With RPBE//rev-vdW-DF2, we obtain for the elementary step SiHF2* + * → SiF2* + H* on tetragonal WSi2(112) with Si termination an Ea from the adsorbed reactant of 0.72 eV. With r2SCAN+rVV10//rev-vdW-DF2, we obtain for the decomposition step of surface-bound cyclic CH2CH2CH2CH2CH2CH2 to cyclic CH2CH2CH2CH2CH2CH plus adsorbed H on Rh(211) (remark: the same calculation in rev-vdW-DF2 missed its lab check; the slab's lower magnetic state isn't used) an Ea from the adsorbed reactant of 0.41 eV and a transition-state energy relative to the gas-phase reactant of -0.57 eV.